Simulation summary

formula & space group & system & functional & remark & result \\
\hline
monoclinic GaFePt₂ & #4 & - & DFT-r2SCAN & - & bulk modulus 198 GPa \\
monoclinic NiWP₆ & #12 & - & DFT-r2SCAN & - & bulk modulus 120 GPa \\
tetragonal Cd₆Cs₂S₇ & #102 & (210) face & r²SCAN+rVV10 & - & surface energy 0.52 J/m² \\
tetragonal CdSrPF & #129 & - & DFT-HSE06 & - & computed band gap 2.08 eV \\
KLiGdF5 & P21/c & - & DFT-r2SCAN & the magnetic order is undecided & largest atomic moment 6.86 μB; magnetisation 0.73 T; lead of parallel spins over the best other order 0.0 meV per magnetic atom \\
orthorhombic Al₅Au₂Ti & #51 & - & DFT-r2SCAN & - & formation energy -0.28 eV per atom \\
tetragonal Al₃Au₄ & #139 & (112) face & DFT-r2SCAN & - & surface energy 0.66 J/m² \\
monoclinic SnHgCs₂S₄ & #12 & - & r²SCAN+rVV10 & - & mean surface energy of the equilibrium shape 0.19 J/m²; share of the equilibrium shape on its main form of face 35 %; flatness of the equilibrium shape 1.02; elongation of the equilibrium shape 1.65; sphericity of the equilibrium shape 0.86; formation energy of a 5 nm particle -0.821 eV per atom \\
rhombohedral Sc₂Te₃ (scandium(III) telluride) & #166 & - & DFT-HSE06 & - & computed band gap 1.13 eV \\
rhombohedral Sc₂CdSeS₃ & #166 & - & r²SCAN+rVV10 & - & shear modulus 25 GPa; Young's modulus 67 GPa \\
orthorhombic LiB₆C & #38 & - & DFT-HSE06 & - & computed least direct gap 2.35 eV \\
triclinic WNb₂Li₃O₆ & #2 & - & DFT-r2SCAN & - & formation energy -2.39 eV per atom \\